Computed values

Task: estimate the HSE result for ordered Ba0.5Sr0.5FeO3 (space group P4/mmm, tetragonal) (under +4.5% shear between [001] and [100]).
Answer: calculated band gap 0.00 eV

Q: What does DD-r2SCANH give for C4H12Al2B12Cl12 (space group P2_1/c, monoclinic) (pressure: 1 GPa)?
A: The calculated band gap is 5.95 eV.

Task: estimate the DFT-LDA result for TaRh (space group P4/nmm, tetragonal).
Answer: calculated band gap 0.00 eV
As measured, TaRh (phase not stated) has a band gap of 0 eV (a metal, no gap).

Q: What does MN12-SX give for MoRh (space group P4/mmm)?
A: The calculated band gap is 0.00 eV.
As measured, MoRh (phase not stated) has a band gap of 0 eV (a metal, no gap).

Task: estimate the mBEEF result for Sc4As2SbSe (space group P2/m) (+2.4% biaxial strain in the (001) plane).
Answer: calculated band gap 0.00 eV

Q: What does DFT-LDA give for NbMoSe4 (space group Cmm2, orthorhombic)?
A: The calculated band gap is 0.00 eV.

Task: estimate the SOGGA result for Mo16AgAu (space group C2/m, monoclinic) (+1.6% strain applied along the [100] axis).
Answer: calculated band gap 0.00 eV

Q: What does HSE give for ordered In1.5Al0.5O3 (space group Cmc2_1, orthorhombic)?
A: The calculated band gap is 2.37 eV.

Task: estimate the GGA-PBEsol result for Cu2ZnSi2 (space group C2/m, monoclinic) (ε_biax = +2% in the (001) plane, all other strains zero).
Answer: calculated band gap 0.00 eV

Q: What does GGA-PBEsol give for VCoCd2 (space group P4/mmm)?
A: The calculated band gap is 0.00 eV.

Q: What does HSE06+D3(BJ) give for 1T-PtSe2 (space group P-3m1) (+1.12% shear strain between [1-100] and [11-20])?
A: The calculated band gap is 0.00 eV.
In the lab, PtSe2 (1T, P-3m1) shows a band gap of 0.62 eV (film, bilayer, scanning tunneling spectroscopy).

Q: What does revM11 give for Ga3AlSe3S (space group P3m1) (+1.5% biaxial strain in the (0001) plane)?
A: The calculated band gap is 6.12 eV.